{"compound": "reaction NH2* + O* → NH* + OH* on Ni/Si-terminated NiSi(010) (axes b < a < c)", "method": "harmonic transition-state theory on r2SCAN+rVV10//rev-vdW-DF2", "remark": "the same calculation in rev-vdW-DF2 missed its lab check on barriers", "log10 of the forward rate constant in s⁻¹ at 200 °C, per site at unit coverages": 2.1, "log10 of the forward rate constant in s⁻¹ at 300 °C, per site at unit coverages": 4.0, "log10 of the forward rate constant in s⁻¹ at 400 °C, per site at unit coverages": 5.4, "log10 of the reverse rate constant in s⁻¹ at 300 °C, per site at unit coverages": 4.3}
{"compound": "decomposition of surface-bound Ta(CH₃)₃ to surface-bound Ta(CH₃)₂ and CH₃ on aluminum-terminated Al₃Ta(110)", "method": "harmonic transition-state theory on r2SCAN+rVV10//rev-vdW-DF2", "remark": "the same calculation in rev-vdW-DF2 missed its lab check on barriers; the saddle has no imaginary mode on a rigid slab", "200 °C forward rate constant, log10(k/s⁻¹)": 6.7, "300 °C forward rate constant, log10(k/s⁻¹)": 7.9, "400 °C forward rate constant, log10(k/s⁻¹)": 8.8, "log10 of the reverse rate constant in s⁻¹ at 300 °C, per site at unit coverages": 8.2}
{"compound": "the reaction RuO(PhEt)* → RuO* + PhEt* on Ru(10-15)", "system": "PhEt: ethylbenzene", "method": "harmonic transition-state theory on RPBE//rev-vdW-DF2", "remark": "the barrier may be too low, as DFT didn't follow the whole path", "200 °C forward rate constant, log10(k/s⁻¹)": 9.6, "300 °C forward rate constant, log10(k/s⁻¹)": 10.2, "400 °C forward rate constant, log10(k/s⁻¹)": 10.6, "log10 of the reverse rate constant in s⁻¹ at 300 °C, per site at unit coverages": 6.5}
{"compound": "conversion of adsorbed Pt(CH₃)₂ and adsorbed oxygen into adsorbed Pt(CH₂)(CH₃) and adsorbed OH on Pt(111)", "method": "harmonic transition-state theory on r2SCAN+rVV10//rev-vdW-DF2", "remark": "the same calculation in rev-vdW-DF2 missed its lab check on barriers", "log10 of the forward rate constant in s⁻¹ at 200 °C, per site at unit coverages": 0.6, "log10 of the forward rate constant in s⁻¹ at 300 °C, per site at unit coverages": 2.6, "log10 of the forward rate constant in s⁻¹ at 400 °C, per site at unit coverages": 3.9, "log10 of the reverse rate constant in s⁻¹ at 300 °C, per site at unit coverages": 0.4}